| Crystal | Space group | System | Theory | Remark | Isotropic hyperfine coupling constant of ⁶⁷Zn [MHz] | ⁶⁷Zn anisotropic hyperfine constant b (A∥ = a + 2b) [MHz] |
|---|---|---|---|---|---|---|
| alpha-gallium mononitride | - | zinc–vacancy defect pair (Zn_Ga–V_Ga), charge -1, spin 3/2, about C1 symmetry, nucleus: Zn with 4 N at 1.97 to 2.04 Å, part of the defect, 1.97 Å from the atom with the most spin | HSE06 | the isotropic part lacks core polarization | -6.76 | -0.71 |
| zincite (zinc monoxide) | - | palladium on the zinc site, charge -1, spin 1/2, about Cs symmetry, nucleus: Zn with 4 O at 1.97 to 1.98 Å, 5.05 Å from the atom with the most spin | PBEsol on HSE06 geometries | the isotropic part lacks core polarization | 6.21 | 0.41 |
| corundum (aluminum(III) oxide) | - | yttrium–zinc defect pair (Y_Al–Zn_Al), charge +2, spin 3/2, about C1 symmetry, nucleus: Zn with 4 O at 1.88 to 2.05 Å, part of the defect, 2.49 Å from the atom with the most spin | DD-PBE0 on HSE06 geometries | the ground state is unsure; the isotropic part lacks core polarization | -8.96 | -0.46 |
| wurtzite aluminium nitride | - | lithium–zinc defect pair (Li_Al–Zn_Al), charge 0, spin 3/2, about Cs symmetry, nucleus: Zn with 4 N at 1.98 to 2.04 Å, part of the defect, 3.78 Å from the atom with the most spin | PBEsol on HSE06 geometries | the isotropic part lacks core polarization | -8.61 | 2.20 |
| monoclinic gallium sesquioxide | - | silicon–zinc defect pair (Si_Ga–Zn_Ga), charge +1, spin 1/2, on the Ga site with 4 O at a mean 1.84 Å and the Ga site with 4 O at a mean 1.84 Å, about C1 symmetry, nucleus: Zn with 4 O at 1.88 to 2.02 Å, part of the defect, 2.02 Å from the atom with the most spin | r2SCAN on HSE06 geometries | the isotropic part lacks core polarization | -13.4 | -1.90 |
| rutile tin(IV) oxide | P4_2/mnm | zinc on the tin site, charge +1, spin 3/2, about Cs symmetry, nucleus: Zn with 3 O at 1.94 to 1.95 Å, part of the defect, 2.36 Å from the atom with the most spin | PBEsol on HSE06 geometries | a lower, rearranged state exists; not a gapped ground state in this method; the isotropic part lacks core polarization | -8.02 | 2.25 |
| bixbyite diindium trioxide | Ia-3 | nitrogen–zinc defect pair (N_O–Zn_In), charge +3, spin 1/2, on the In site with 6 O at a mean 2.19 Å, about C1 symmetry, nucleus: Zn with 1 N at 1.93 Å and 3 O at 1.93 to 1.95 Å, part of the defect, 1.93 Å from the atom with the most spin | DD-PBE0 on HSE06 geometries | the isotropic part lacks core polarization | 15.6 | 4.96 |
| anatase (titanium(IV) oxide) | - | zinc on the titanium site, charge -1, spin 1/2, about C2v symmetry, nucleus: Zn with 6 O at 2.01 to 2.21 Å, part of the defect, 2.21 Å from the atom with the most spin | DD-PBE0 on HSE06 geometries | this charge is never the stable one; the isotropic part lacks core polarization | -6.10 | -0.64 |